Computed values

| Formula | System | Theory | Remark | A$_{iso}$(⁶⁹Ga) [MHz] | ⁶⁹Ga anisotropic hyperfine parameter b (A∥ = a + 2b) [MHz] |
|---|---|---|---|---|---|
| GaN (gallium(III) nitride) | silicon–nitrogen complex ($\mathrm{Si_{Ga}}$–$\mathrm{N_{i}}$), charge +1, spin 1/2, about Cs symmetry, nucleus: Ga with 4 N at 1.90 to 1.92 Å, 1.9 Å from the atom with the most spin, mean of 2 alike | PBEsol on HSE06 geometries | the isotropic part lacks core polarization | -67.6 | -1.48 |